Computed values

compound & symmetry & case & functional & result \\
\hline
alpha-Al2O3 & R-3c & Mo on Al's site & r²SCAN & distance from the Mo atom to its nearest neighbour, O (charge +3) 1.83 Å; displacement of the Mo atom from the lattice site (charge +3) 0.00 Å; distance from the Mo atom to its nearest neighbour, O (charge +2) 1.83 Å; displacement of the Mo atom from the lattice site (charge +2) 0.04 Å; distance from the Mo atom to its nearest neighbour, O (charge +1) 1.96 Å; displacement of the Mo atom from the lattice site (charge +1) 0.03 Å \\
monoclinic HfO2 & P21/c & interstitial Mo & DD-RSH-CAM & distance from the Mo atom to its nearest neighbour, O (charge 0) 2.10 Å \\